First-principles data

a free-standing (100) film of 6 cation layers cut from polar orthorhombic (Pca21) ZrO2, polar axis c, 1×2 cell, bare, doped with 2 Nd for Zr and 1 O vacancy per 51 Å² cell, dopants in the middle layers; r2SCAN+rVV10 (remark: not checked against measurements; the doped film is only metastable); solution energy of Nd taking up hexagonal Nd<sub>2</sub>O<sub>3</sub> and giving off monoclinic ZrO<sub>2</sub> 0.722 eV per Nd; absolute value of the change in the vacuum potential jump on dopant incorporation 0.42 eV